First-principles data

Compound; Case; Method; dTS(C–O) of the bond formed in the reaction [Å]; O–H separation at the saddle point for the bond that breaks [Å]; Lower bound on the imaginary frequency of the transition state [cm-1]
surface-hydroxylated (-111)-oriented monoclinic HfO2 carrying 2.3 terminally bound and 2.3 bridged OH per nm²; "reaction Ru(dmbd)(CO)3 → RuC9H10O3* (in which the surface's O-H bond parts; Ru(dmbd)(CO)3 = tricarbonyl(2,3-dimethylbutadiene)ruthenium), 1.31 nm² supercell"; r2SCAN+rVV10; 1.98; 1.46; 182